Simulation summary

rhombohedral RbNbO3 [R3m]; DFT-r2SCAN; energy of formation -2.70 eV/atom